Computed values

Q: What does DFT-HSE06 give for neutral V_O (site 1 of 2) in NiBi₂O₆ (nickel bismuth oxide) in Pnnm (36-atom cell)?
A: The electronic DOS in a window of about ±0.4 eV centered on the Fermi energy is 0.091 states/eV per atom.

Task: estimate the N12 result for MgHf3Pd12 in P4/mmm (remark: doubtful).
Answer: electronic DOS in a window of about ±0.4 eV centered on the Fermi energy 0.345 states/eV per atom

Q: What does rMGGAC give for neutral Pd_La (next to 12 Si) in La₂PdSi₃ (lanthanum palladium silicide) in P6/mmm (24-atom cell)?
A: The electronic DOS in a window of about ±0.4 eV centered on the Fermi energy is 0.414 states/eV per atom.

Task: estimate the N12 result for neutral V_Zr (13-fold site) in intermetallic Zr₃Co₂Au in P4/mmm (24-atom cell).
Answer: electronic DOS in a window of about ±0.4 eV centered on the Fermi energy 1.003 states/eV per atom, spin polarization around the Fermi energy 0.97 %, total spin magnetic moment of the cell 3.218 Bohr magnetons and largest on-site spin moment 0.747 Bohr magnetons

Q: What does DFT-PBEsol give for ω-tungsten diboride?
A: The electronic DOS in a window of about ±0.4 eV centered on the Fermi energy is 0.275 states/eV per atom.

Q: What does DFT-PBEsol give for neutral V_Fe (site 2 of 2) in intermetallic HfFe₆Zn₆ in C2/m (26-atom cell) (remark: doubtful: it relaxed to a cell whose proportions differ from the given one's by over 8%)?
A: The electronic DOS in a window of about ±0.4 eV centered on the Fermi energy is 0.782 states/eV per atom, the spin polarization around the Fermi energy is -23.73 %, the total spin magnetic moment of the cell is 20.29 Bohr magnetons and the largest on-site spin moment is 2.057 Bohr magnetons.

Q: What does r2SCAN+SOC give for Zn_Ag (next to 9 Ag and 1 Sc) in intermetallic ScAg₅ in P4/mmm (1 in 20)?
A: The electronic DOS in a window of about ±0.4 eV centered on the Fermi energy is 0.410 states/eV per atom.

Q: What does DFT-HSE06 give for intermetallic Ca₂MgAu₃Al₄ in P4̄m2?
A: The electronic DOS in a window of about ±0.4 eV centered on the Fermi energy is 0.419 states/eV per atom.

Q: What does BEEF-vdW give for intermetallic TaTiPtAl₃ in P6₃mc?
A: The electronic DOS in a window of about ±0.4 eV centered on the Fermi energy is 0.721 states/eV per atom and the energy of mixing ΔE_mix (reference states: Ta₂PtAl₃ and Ti₂PtAl₃, both in space group P63/mmc) is 17.00 meV atom⁻¹.

Task: estimate the DFT-PBEsol result for neutral V_Ag in intermetallic Sc₂IrAg in Fm3̄m (32-atom cell).
Answer: electronic DOS in a window of about ±0.4 eV centered on the Fermi energy 0.634 states/eV per atom

Task: estimate the DFT-HSE06 result for neutral V_Pt in intermetallic PtPdCu₆ in P4/mmm (32-atom cell).
Answer: electronic DOS in a window of about ±0.4 eV centered on the Fermi energy 0.245 states/eV per atom

Task: estimate the DFT-r2SCAN result for intermetallic SrYPb₆ in Fm3̄m.
Answer: electronic DOS in a window of about ±0.4 eV centered on the Fermi energy 0.480 states/eV per atom